Simulation summary

Si(001)-2×1 with adsorbed H on all spectator sites, band of the wag of SiH2 bonded to two Si (mixed with the bend of SiH bonded to Cl and two Si; one mode per cell) at the reacting site before the step Cl* + H* → HCl(g) (with one atom from each of two neighbouring top atoms that aren't dimerised (SiH-Cl and SiH-H); each site atom also has an outer H), 2.4 nm² cell by PBEsol (remark: not checked against measurements; rough, from few k-points) → absolute IR intensity A per cell (E ∥ surface, both directions summed) 1300 km/mol
amorphous SiO2 with surface trimethylsilyloxy (2.1 nm⁻²) and OH (2.1 nm⁻²) species, band of the antisymmetric deformation of CH3 bonded to Si (18 modes per cell), 1.5 nm² cell by rev-vdW-DF2 (remark: not checked against measurements; one small patch, and a learned potential made the glass) → IR intensity per cell with the field normal to the surface 11 km/mol